ordered Zr₀.₂₅Ti₀.₇₅S₂ [P-4m2] / PBEsol / lowest optical phonon at the zone centre (negative if imaginary): -103.4 cm⁻¹
Ga₂Al₄PAs₅ [P3m1] / GFN1-xTB (tight binding) / lowest optical phonon at the zone centre (negative if imaginary): 32.98 cm⁻¹
Cd₂ZnS₃ [Imm2] / PBE / lowest optical phonon at the zone centre (negative if imaginary): 55.39 cm⁻¹
KMgP [P4/nmm], -4.5% equibiaxial strain in (110), other strain components zero / PBEsol / lowest optical phonon at the zone centre (negative if imaginary): 109.9 cm⁻¹ / mean electronic relative permittivity: 6.040 / long-wavelength refractive index (mean over directions): 2.458